Calculated properties

Formula & Symmetry & Case & Method & Conduction-band effective mass [m₀] \\
\hline
BaGa$_{4}$O$_{7}$ & Pmn2$_{1}$ & -1% biaxial strain in the (001) plane & DFT (r2SCAN) & 0.35 \\